Q: What does DFT (LDA) give for Ni2PdPtSi4 in Pm, monoclinic?
A: The electronic DOS in a window of about ±0.4 eV centered on the Fermi energy is 0.256 states/eV per atom.

Q: What does PBE+D3(BJ) give for neutral Al_{Ga} (site 2 of 3) in AlGa7P2As6 in R3, rhombohedral (32-atom cell, from the pure elements) (remark: doubtful: it includes the strain energy of another functional's geometry)?
A: The defect formation enthalpy ΔHf is -0.2 eV.

Q: What does DFT-PBE give for GaZrSrSb in Amm2, orthorhombic?
A: The theoretical band gap is 0.0 eV.

Task: estimate the optB88-vdW result for neutral H_{i} in blue gold (In2Au) (24-atom cell).
Answer: electronic DOS in a window of about ±0.4 eV centered on the Fermi energy 0.301 states/eV per atom

Q: What does DFT-PBE give for a (100) slab of Cu5In3O4 in P2, monoclinic (4.5 Å film)?
A: The IP is 4.2 eV.

Q: What does DFT-PBEsol give for a (001) slab of hafnium silicate in P2_1/c, monoclinic (7.5 Å film)?
A: The theoretical lowest direct bandgap is 3.208 eV.

Task: estimate the PBE+D3(BJ) result for a 2D form of GaInSe2 in Pm, monoclinic (1 layer).
Answer: avg. NN distance rNN 2.514 angstrom, thickness between the outermost atoms 5.157 angstrom, a-axis lattice constant 3.879 angstrom and cell parameter along the b axis 6.744 angstrom

Task: estimate the r²SCAN+D3(BJ) result for a sheet of tolbachite (CuCl2) in C2/m (1 layer).
Answer: IP 7.1 eV

Task: estimate the PET-OMat-S (machine-learned potential) result for Cd_{Ag} (next to 2 Br and 4 Cl) in Ag2ClBr in Imma, orthorhombic (1 in 16).
Answer: substitutional energy -0.5 eV

Q: What does GFN1-xTB (tight binding) give for SiGe3C4 in P-43m?
A: The cell volume per atom is 12 Å³ per atom.

Task: estimate the DFT (LDA) result for Si substituting for P (site 2 of 2) in Ga8P7As in F-43m (7.14% Si).
Answer: theoretical widest band gap in the vicinity of the Fermi level 1.002 eV and theoretical HOMO-LUMO energy gap ΔEHL 0.000 eV

Q: What does DFT-PBEsol give for a (0001) slab of LiHg3 in P6_3/mmc, hexagonal (7.2 Å film) (remark: doubtful: it includes the strain energy of another functional's geometry)?
A: The surface energy σ is 0.6 J/m^2.